DFT results

We ran rev-vdW-DF2 on atomic H adsorbed on Mo(110) precovered with 2.3 (Cp) per nm² (1.75 nm² cell) (remark: this method missed its lab check on clean surfaces; the clean surface's cell may differ in width) and found that its adsorption energy relative to that on the clean surface (positive = destabilized) is 0.01 eV.